FeNi$_3$B$_2$ (iron nickel boride) (space group Fmm2, no. 42) / r2SCAN meta-GGA / mean atomic volume 8.7 Å³ per atom
intermetallic YRhAl$_5$ (space group P4/mmm, no. 123) / r2SCAN meta-GGA / formation energy from the elements -0.66 eV/atom
C$_8$H$_{14}$O$_2$N$_2$ (space group P$\bar{1}$, no. 2) / r²SCAN+rVV10 / 2p orbital population per C atom (occupied states) 2.7 / carbon 2p band centre (filled states only, valence band top at zero) -4.62 eV / 1s orbital population per H atom (occupied states) 0.6 / hydrogen 1s band centre (filled states only, valence band top at zero) -4.67 eV / 2p orbital population per O atom (occupied states) 4.7 / oxygen 2p band centre (filled states only, valence band top at zero) -2.70 eV
CsDyBeSe3 (space group P21/m) / r²SCAN+rVV10 / Bader volume averaged over Cs sites 37.1 Å^3 / Bader volume averaged over Dy sites 16.1 Å^3 / Bader volume averaged over Be sites 2.5 Å^3 / Bader volume averaged over Se sites 37.9 Å^3